DFT results

compound; case; method; remark; result
dimer-reconstructed Si(100)-(2×1) surface with each dimer atom capped by one Cl; "etch step (*Si)2GeCl2 → the surface without it + GeCl2(g) (GeCl2 leaving; once the site has reacted with 1 Cl2; Ge in place of the reacting Si atom), 1.18 nm² cell"; RPBE//r2SCAN+rVV10; "r2SCAN+rVV10 missed its lab check on barriers; includes the strain of a crowded layer"; "activation energy barrier 0.71 eV; reverse barrier from the adsorbed products 1.14 eV"
methylated a-SiO2 (SiOCH model) with 2.8 Si-CH3 and 1.4 OH per nm²; "reaction PhSH → SPh* + H* (by S-H scission, opening one of the surface's Si-O bonds; PhSH = benzenethiol), 1.45 nm² cell"; optB88-vdW//r2SCAN+rVV10; "r2SCAN+rVV10 missed its lab check on barriers; one patch of a glass that a learned potential made; the saddle may be that of another motion; the slab may have a lower form"; "activation barrier from the adsorbed state 2.24 eV; apparent activation energy relative to the separated reactants 1.22 eV"